Calculated properties

r²SCAN predicts that orthorhombic ordered CdS$_{0.75}$Te$_{0.25}$ (No. 31) has a hole mass (harmonic mean over directions) of 0.377 m_e and a highest zone-centre vibration of the computed cell of 282.3 cm⁻¹.

r²SCAN+D3(BJ) predicts that rhombohedral Bi$_{2}$CaS$_{4}$ (No. 166) has a hole mass (harmonic mean over directions) of 0.848 m_e.

r²SCAN predicts that tetragonal ordered MgS$_{0.6}$Se$_{0.4}$ (No. 119) (remark: doubtful) has a hole mass (harmonic mean over directions) of 1.202 m_e.

PBEsol gives triclinic AgCuGa$_{2}$S$_{2}$Se$_{2}$ (No. 1) a hole mass (harmonic mean over directions) of 0.215 m_e, a shear modulus (Hill average) of 26.52 GPa, a Young's modulus (Hill average) of 70.84 GPa, a Poisson's ratio (Hill average) of 0.336 and a longitudinal speed of sound in a polycrystal of 4.524 km/s.

PBEsol predicts that rhombohedral C$_{4}$Ca$_{3}$MgN$_{8}$ (No. 166) has a hole mass (harmonic mean over directions) of 0.881 m_e, a shear modulus (Hill average) of 21.49 GPa, a Young's modulus (Hill average) of 59.16 GPa, an elastic constant C11 of 111.2 GPa, an elastic constant C12 of 39.84 GPa and an elastic constant C13 of 57.89 GPa.

r²SCAN gives YSc3O8 (Cm) (remark: doubtful) a hole mass (harmonic mean over directions) of 2.237 m_e.

optB88-vdW predicts that monoclinic F$_{2}$InO$_{6}$ScSe$_{2}$ (No. 6) (remark: doubtful) has a hole mass (harmonic mean over directions) of 1.905 m_e.

HISS gives monoclinic As$_{4}$Ge$_{2}$MgZn (No. 7) a hole mass (harmonic mean over directions) of 0.223 m_e and an energy of mixing from ZnGeAs2 and MgGeAs2 in the Pna21 structure of 8.202 meV/atom.

TASK gives trigonal Cd$_{2}$SSe$_{3}$Zn$_{2}$ (No. 156) a hole mass (harmonic mean over directions) of 0.467 m_e.

LDA predicts that tetragonal CsRbCa2AsSb (#99) (remark: doubtful) has a hole mass (harmonic mean over directions) of 0.915 m_e.

BEEF-vdW predicts that orthorhombic CaO$_{6}$Zn$_{5}$ (No. 21) has a hole mass (harmonic mean over directions) of 1.077 m_e.

r²SCAN+rVV10 gives rhombohedral As$_{2}$Ge$_{2}$S$_{2}$Te$_{3}$ (No. 160) (remark: doubtful: two programs disagree under rVV10) a hole mass (harmonic mean over directions) of 0.318 m_e.

TASK predicts that monoclinic AsClSe (No. 11) has a hole mass (harmonic mean over directions) of 1.203 m_e.

GAM gives hexagonal BaPRb (No. 194) a hole mass (harmonic mean over directions) of 0.244 m_e, a shear modulus (Hill average) of 13.93 GPa, a Young's modulus (Hill average) of 34.97 GPa, an elastic constant C11 of 44.24 GPa and an elastic constant C12 of 24.03 GPa.

PBEsol gives monoclinic BeCd$_{3}$Se$_{2}$Te$_{2}$ (No. 5) a hole mass (harmonic mean over directions) of 0.211 m_e, a shear modulus (Hill average) of 19.46 GPa, a Young's modulus (Hill average) of 51.78 GPa, a highest zone-centre vibration of the computed cell of 466.2 cm⁻¹, an energy of mixing from Be2SeTe and Cd2SeTe in the I-42d structure of 15.89 meV/atom and a Poisson's ratio (Hill average) of 0.330.

r²SCAN gives monoclinic GaNa$_{2}$Se$_{6}$Tl (No. 8) (remark: doubtful: the gap is so narrow that the bands may be inverted) a hole mass (harmonic mean over directions) of 0.188 m_e.

LDA predicts that monoclinic BaC$_{2}$O$_{6}$Sr (No. 6) has a hole mass (harmonic mean over directions) of 2.086 m_e and an energy of mixing from BaCO3 and SrCO3 in the P21/m structure of 10.06 meV/atom.

PBEsol gives monoclinic Cl$_{2}$I$_{4}$Rb$_{2}$Zr (No. 12) (remark: doubtful) a hole mass (harmonic mean over directions) of 1.188 m_e.

WC gives Ba4P2ClBr (P2/m) (remark: doubtful) a hole mass (harmonic mean over directions) of 1.441 m_e.

r²SCAN predicts that Tl2SrPbBr6 (R3) (remark: doubtful) has a hole mass (harmonic mean over directions) of 1.517 m_e.

LDA predicts that Ba2YSbO6 (R-3) (remark: doubtful) has a hole mass (harmonic mean over directions) of 2.612 m_e.

r²SCAN gives hexagonal AgC$_{3}$FLa$_{2}$O$_{9}$ (No. 187) (remark: doubtful) a hole mass (harmonic mean over directions) of 2.005 m_e.

LAK gives orthorhombic Al$_{2}$GaNP$_{2}$ (No. 44) a hole mass (harmonic mean over directions) of 0.386 m_e.

PBEsol+U+D3(BJ)-ATM predicts that ZnInGaTe2Se2 (C2) has a hole mass (harmonic mean over directions) of 0.154 m_e, a shear modulus (Hill average) of 20.92 GPa, a Young's modulus (Hill average) of 53.45 GPa, a highest zone-centre vibration of the computed cell of 231.9 cm⁻¹, an energy of mixing from ZnIn2Te2Se2 and ZnGa2Te2Se2 in the C2 structure of 5.399 meV/atom and a Poisson's ratio (Hill average) of 0.278.

MS-B86bl gives rhombohedral BCl$_{2}$KMgO$_{3}$Zn (No. 146) a hole mass (harmonic mean over directions) of 2.794 m_e and an energy of mixing from KZn2BO3Cl2 and KMg2BO3Cl2 in the R32 structure of -2.560 meV/atom.

r²SCAN gives BaMgO2 (P4/nmm) (remark: doubtful) a hole mass (harmonic mean over directions) of 1.475 m_e.

PBEsol predicts that cubic AlAuLiY (No. 216) (remark: doubtful: the gap is so narrow that the bands may be inverted) has a hole mass (harmonic mean over directions) of 0.339 m_e.

BLYP predicts that rhombohedral GeMgO$_{6}$Y$_{2}$ (No. 148) (remark: doubtful) has a hole mass (harmonic mean over directions) of 1.950 m_e.

r²SCAN+D4 predicts that orthorhombic H$_{5}$KNa$_{2}$Zn (No. 71) has a hole mass (harmonic mean over directions) of 0.516 m_e.

r²SCAN gives Al4GeO8 (C2/m) a hole mass (harmonic mean over directions) of 4.474 m_e and a highest zone-centre vibration of the computed cell of 909.8 cm⁻¹.

r²SCAN gives tetragonal GaInLi$_{2}$Te$_{4}$ (No. 82) a hole mass (harmonic mean over directions) of 0.413 m_e and a highest zone-centre vibration of the computed cell of 321.8 cm⁻¹.

LDA predicts that trigonal As$_{2}$BGa$_{2}$Sb (No. 156) has a hole mass (harmonic mean over directions) of 0.137 m_e.